{"formula": "Sn3GeO8", "sg": "#71", "case": "Bi_Sn center (site 2 of 2), sublattice concentration 1/6", "xc": "revPBE", "calculated maximum gap around the Fermi energy [eV]": 0.296, "calculated E_LUMO − E_HOMO [eV]": 0.000}